DFT results

FeF2(001)/ZnSb2O6(100) heterojunction by r²SCAN+rVV10 with HSE06 band edges -> valence band offset of FeF2 with respect to ZnSb2O6 1.76 eV, conduction band offset of FeF2 with respect to ZnSb2O6 2.65 eV
Hg0.3125Zn0.6875S/Zn0.625Mg0.375Se heterojunction grown on GaAs(110) by HSE06 + spin-orbit coupling -> conduction band offset of Zn0.625Mg0.375Se with respect to Hg0.3125Zn0.6875S 0.850 eV, valence band offset of Hg0.3125Zn0.6875S with respect to Zn0.625Mg0.375Se -0.075 eV, calculated band gap of Hg0.3125Zn0.6875S 1.910 eV, calculated band gap of Zn0.625Mg0.375Se 2.685 eV
Al(111) on top of Ba5Ta4O15(0001) by r²SCAN+rVV10 -> shortest nearest-neighbour distance across the interface 1.91 Å, interface dipole potential step ΔV 2.26 eV
TaO2(110) on top of Ge(100) by r²SCAN+rVV10 (remark: this method failed a lab check: work of separation) -> work of separation 1.24 J/m^2
AlGaAs2(100) [zincblende (110)] on top of Si3Ge(112) [diamond structure (110)], fit 2 by r²SCAN+rVV10 -> work of separation 2.49 J/m^2, smallest atom-to-atom distance between the two slabs 2.38 Å, interfacial dipole shift -0.42 eV
PaN(100) deposited on NaMgF3(101) by r²SCAN+rVV10 with HSE06 band edges (remark: this method failed a lab check: a barrier's change between two metals on one substrate) -> n-type Schottky barrier height 1.52 eV, p-type Schottky barrier height 8.09 eV
ZrCoBi(110)/K2O(110) heterojunction by r²SCAN+rVV10 with HSE06 band edges -> valence band offset of ZrCoBi with respect to K2O 2.68 eV, conduction band offset of ZrCoBi with respect to K2O 0.76 eV
a-SiO2/predominantly crystalline HfO2 with an oxide dipole layer of Ti by r²SCAN (remark: a learned potential made the glass) -> threshold voltage shift -0.029 V, increase in stack thickness 2.487 Å, energy per cation relative to the crystalline oxide 0.150 eV
Sn(101)/single-layer α-In2Se3 (tetrahedral In down) junction by r²SCAN+rVV10 -> W_ad (unrelaxed) 0.293 J/m^2, monolayer–substrate separation 3.203 Å, work function Φ of the contact 4.303 eV, change in vacuum level upon adsorption of the 2D material 1.353 eV
TaBO4(110)/BaO(100) heterojunction by r²SCAN+rVV10 with HSE06 band edges -> valence band offset of TaBO4 with respect to BaO -3.92 eV, conduction band offset of TaBO4 with respect to BaO -1.86 eV
baddeleyite-structured HfO2(111) with a Pd(111) overlayer by r²SCAN+rVV10 -> equilibrium interfacial distance d_0 1.76 Å
LuS(100) on top of GaSe(0001) [P6_3/mmc] by r²SCAN+rVV10 -> shortest nearest-neighbour distance across the interface 2.87 Å, interface dipole potential step ΔV -1.74 eV
ZrSeS in bilayer form by r²SCAN+rVV10 (remark: this method failed a lab check: work of separation) -> work of separation 0.278 J/m^2
tetragonal PbTiO3(100) on top of Sb2S3(101) by r²SCAN+rVV10 -> work of separation 0.55 J/m^2, shortest nearest-neighbour distance across the interface 2.16 Å, interface dipole potential step ΔV -1.16 eV
MnSb(10-10) on top of PrPt2(100) by r²SCAN+rVV10 -> work of separation 2.31 J/m^2, shortest nearest-neighbour distance across the interface 2.57 Å, ΔΦ (MnSb relative to PrPt2) 1.08 eV
FePt(101) on top of TaB2(0001) by r²SCAN+rVV10 -> work of separation 5.12 J/m^2, shortest nearest-neighbour distance across the interface 2.57 Å, ΔΦ (FePt relative to TaB2) -0.05 eV